Computed values

F7Fr3Ni2 [I4/mmm] by r²SCAN+U => electron density-of-states effective mass 8.7 m₀, effective density of states at the conduction band edge at 300 K 6.4e+20 cm^-3, gap to the next-higher conduction band in the same spin channel 0.00 eV, hole mass 3.9 m₀, DOS effective mass m*_DOS (holes) 6.8 m₀, effective density of states in the valence band at 300 K 4.4e+20 cm^-3
InPbRh3S2 [R-3m] by r2SCAN => density of states at the Fermi level 0.23 per eV per atom
Ta4CuGe [I422] by r2SCAN => real part of the dielectric function at 633 nm 5.8, Im(ε) at 633 nm 19
C2H6CsNO4S2 [P2_1/c] by HSE06 => calculated minimum direct band gap 7.40 eV, calculated electronic band gap Eg with SOC included 7.40 eV